Computed values

| compound | space group | case | theory | result |
|---|---|---|---|---|
| Pb2SeO4F2 | No. 15 | positive charge carriers (holes) | r²SCAN with spin–orbit coupling | Seebeck coefficient at 900 K (doping 1e+18 per cm³) 693 μV/K; Seebeck coefficient at 900 K (doping 1e+19 per cm³) 495 μV/K; Seebeck coefficient at 900 K (doping 1e+20 per cm³) 296 μV/K; Seebeck coefficient at 900 K (doping 1e+21 per cm³) 105 μV/K |
| SrZnSe2O8 | No. 148 | at 300 K | r2SCAN | lattice thermal conductivity 1.2 W/(m K); isotopically pure lattice thermal conductivity 1.2 W/(m K); lattice thermal conductivity in 100 nm grains 1.1 W/(m K); lattice thermal diffusivity 0.50 mm²/s; isochoric heat capacity 2.42 MJ/(m³ K); heat capacity weighted anharmonic linewidth percent of frequency 6.2 |
| moganite (silicon dioxide) | No. 15 | - | r2SCAN | highest polar longitudinal frequency 1255 cm-1 |
| ZnSeO3·H2O | P21/c | electrons | r²SCAN with spin–orbit coupling | Seebeck coefficient at 600 K (doping 1e+18 per cm³) -797 μV/K; Seebeck coefficient at 600 K (doping 1e+19 per cm³) -599 μV/K; Seebeck coefficient at 600 K (doping 1e+20 per cm³) -401 μV/K; Seebeck coefficient at 600 K (doping 1e+21 per cm³) -204 μV/K |